Calculated properties

| crystal | symmetry | case | method | remark | result |
|---|---|---|---|---|---|
| monoclinic BrCl$_{2}$HRb$_{4}$ | P2/m, #10 | on the lattice of Cs4HCl2Br | r²SCAN | - | average nearest-neighbour interatomic distance 3.474 Å; mean Rb-site bond distance (CN = 6) 3.501 Å |
| triclinic BiBr$_{3}$Cl$_{3}$CsHg | P1, #1 | on the lattice of RbHgBiBr3Cl3 | r²SCAN | doubtful: two programs disagree under PBEsol | average nearest-neighbour interatomic distance 2.726 Å |
| tetragonal AgCdZr$_{2}$ | P4/mmm, #123 | on the lattice of Zr2AgZn | r²SCAN | - | average nearest-neighbour interatomic distance 2.935 Å; mean Cd-site bond distance (CN = 12) 3.031 Å |
| orthorhombic Al$_{3}$GaInN$_{5}$ | Imm2, #44 | on the lattice of Sc3GaInN5 | r²SCAN | - | average nearest-neighbour interatomic distance 2.080 Å; mean Al-site bond distance (CN = 6) 2.226 Å |
| tetragonal Hg$_{2}$PbS$_{4}$Zn | I-42m, #121 | on the lattice of CdHg2ZnS4 | HSE | - | average nearest-neighbour interatomic distance 2.406 Å; mean Pb-site bond distance (CN = 4) 2.754 Å |
| tetragonal CsHgLiS$_{2}$ | I-4m2, #119 | on the lattice of CsLiHgSe2 | HSE | - | average nearest-neighbour interatomic distance 2.868 Å; mean S-site bond distance (CN = 4) 2.611 Å |
| rhombohedral S$_{2}$V | R-3m, #166 | on the lattice of NbS2 | r2SCAN+rVV10 | - | average nearest-neighbour interatomic distance 2.390 Å; mean V-site bond distance (CN = 6) 2.390 Å |
| 4H-S$_{2}$Sn | P6$_{3}$mc, #186 | +3.38% shear strain between [1-100] and [0001] | r2SCAN+D3(BJ) | - | average nearest-neighbour interatomic distance 2.565 Å; minimum first-shell distance around Sn 2.563 Å; longest Sn bond length in the first coordination shell 2.574 Å |
| SrMgPdGe2 | I-4m2 | +1.5% shear strain between [100] and [001] | r²SCAN | - | average nearest-neighbour interatomic distance 2.716 Å; minimum first-shell distance around Ge 2.509 Å; longest Ge bond length in the first coordination shell 2.664 Å |
| cubic SZn | - | +4.5% shear strain between [110] and [001] | r²SCAN | - | average nearest-neighbour interatomic distance 2.319 Å; minimum first-shell distance around Zn 2.319 Å; longest Zn bond length in the first coordination shell 2.349 Å |
| Sr3Au2Mg2P4 | P-3m1 | on the lattice of Sr3Ag2Mg2P4 | r²SCAN | - | average nearest-neighbour interatomic distance 2.739 Å; mean Au-site bond distance (CN = 3) 2.520 Å |
| cubic InNbRu$_{2}$ | Fm-3m, #225 | on the lattice of HfRu2In | r²SCAN | - | average nearest-neighbour interatomic distance 2.781 Å; mean Nb-site bond distance (CN = 8) 2.781 Å |